{"formula": "hexagonal Si3Ti5", "sg": "P6_3/mcm", "case": "carbon trapped by the silicon vacancy, nearest neighbors of C: 6 Ti", "xc": "r2SCAN+rVV10 on rescaled r2SCAN geometries", "remark": "not checked against measurements", "binding energy of interstitial carbon to the vacancy excluding ZPE (positive for attraction) [eV]": 0.27, "trapping energy of interstitial carbon at the vacancy (positive if trapping is favourable, including r2SCAN zero-point energy) [eV]": 0.28}